Computed values

We ran PBEsol on HSE06 geometries on the complex formed by interstitial Li and Ga-site Mn (Li(i)–Mn(Ga)) in GaN (charge 0, spin 5/2, about Cs symmetry, nucleus: Ga with 4 N at 1.90 to 2.02 Å and 1 Li at 2.33 Å, 3.42 Å from the atom with the most spin, mean of 2 alike) (remark: the isotropic part lacks core polarization) and found that its ⁶⁹Ga isotropic hyperfine coupling is 18.0 MHz and its ⁶⁹Ga anisotropic hyperfine parameter b (A∥ = a + 2b) is 0.76 MHz.